First-principles data

compound; theory; result
NiSi2 on Si, type A, 1/3 P in plane 0, doped to 3 × 10²⁰ cm⁻³; PBEsol interface lineup with HSE06 bulk band edges including spin-orbit coupling; n-type barrier height φ_Bn 0.411 eV
lanthanum on a film of 2 MgS atomic layers on (110)-oriented GaAs; r2SCAN; n-type barrier height φ_Bn 1.43 eV
Ca on 3-plane MgS on GaAs(110); r2SCAN; n-type barrier height φ_Bn 0.325 eV
Zr3Si5/Si interface with 1/3 ML Be in plane 2 and a doping concentration of 3 × 10²⁰ cm⁻³; r2SCAN; "n-type barrier height φ_Bn 0.680 eV; depth of the Fermi level E_F inside the slab's energy bands 0.00 eV; log10 specific contact resistivity, p-type -9.09 Ω cm²"
Y3Si5-contacted silicon at a doping level of 3×10²⁰/cm³; PBE; "n-type barrier height φ_Bn 0.0499 eV; separation work 2.64 J/m2; depth of the Fermi level E_F inside the slab's energy bands 0.00 eV; log₁₀ of the contact resistivity for n-type doping -9.36 Ω cm²"